1. CaHfIr2 in P4/mmm: r²SCAN calculated band gap 0.00 eV